First-principles data

α-cristobalite SiO2(101) with 4.9 single silanols per nm², band of the O-H stretch of OH bonded to Sn (one mode per cell) at the reacting site after the step Sn-O-H* + HfCl4 → Sn-O-HfCl3* + HCl (earlier: SnCl4 binds at O-H and loses Cl as HCl, then H2O replaces the grafted group's Cl with OH, releasing HCl (three times)), 1.6 nm² cell / rev-vdW-DF2 (remark: such values missed their lab check in r2SCAN+rVV10; the product may have lower forms) / harmonic vibrational wavenumber ν̃: 3660 cm^-1